Calculated properties

Crystal; Symmetry; System; Method; Mean atomic volume [Å^3/atom]
rhombohedral Li4CoZnIn2; R3m; -1.6% biaxial strain in the (10-10) plane; WC; 15.0